VASP (PBEsol, Makov-Payne) gives the S impurity in Al48N48 strained by +1.3% a (+/−) depth of -0.289 eV, a correlation energy U of 0.694 eV and an optical ionisation energy of 0.488 eV.

VASP (PBEsol, Makov-Payne) predicts that the Sn dopant in Al26Ga20B2N48 has a (+/−) depth of -0.372 eV and a correlation energy U of 0.841 eV.